## SiH3I(ads) → SiH2I(ads) + H(ads) on Si-terminated Mo5Si3(110)
harmonic transition-state theory on optB88-vdW//rev-vdW-DF2 results
remark: the same calculation in rev-vdW-DF2 missed its lab check on barriers; it probably has a faster way to split; no saddle, as the path falls straight to the products
log10 of the rate constant of the forward reaction in s⁻¹ at 200 °C: 11.7
log10 of the rate constant of the forward reaction in s⁻¹ at 300 °C: 11.9
log10 of the rate constant of the forward reaction in s⁻¹ at 400 °C: 12.1
log₁₀(k_−1/s⁻¹), reverse step, per site with θ = 1 for each reacting adsorbate, T = 300 °C: 5.0
log10 of the reactive uptake coefficient per gas-surface collision at T = 300 °C: 0.0